Calculated properties

r2SCAN run on ruthenium iridium nickel silicide (RuIr3Ni2Si3) (space group P3m1), Al at the Ir position (next to 3 Ni, 1 Ru and 6 Si), 1 out of 12 finished: density of states N(E) averaged over approximately EF ± 0.4 eV = 0.663 states/eV per atom
LDA run on LiAg2Ga intermetallic (space group Fm-3m) finished: density of states N(E) averaged over approximately EF ± 0.4 eV = 0.269 states/eV per atom